{"formula": "InGaZnO4 (amorphous)", "case": "O atom (bonded to 3 In; 3.03 Å from the defect) at interstitial H (charge +1; as a hydroxyl; nearest metals In at 2.5 Å, Ga at 2.5 Å, Zn at 2.5 Å, In at 2.5 Å and In at 3.0 Å)", "xc": "r2SCAN meta-GGA", "remark": "such values missed their lab check; a learned potential made the glass", "C_Q (e²qQ/h) of ¹⁷O [MHz]": 5.24, "asymmetry parameter η of the electric field gradient tensor": 0.61}
{"formula": "gaseous WF5(OSiMe3)⁻", "case": "doublet, anion of: pentafluoro(trimethylsiloxo)tungsten", "xc": "ωB97X-D3(BJ)", "shortest W–F bond length (central atom to ligand) [angstrom]": 1.882, "maximum W–F distance (central atom to ligand) [angstrom]": 1.949, "r(W-O) [angstrom]": 1.874, "narrowest F–W–F angle [degrees]": 88, "widest angle at tungsten between two W–F bonds [degrees]": 179, "smallest angle between W–F and W–O bonds at the same W atom [degrees]": 88}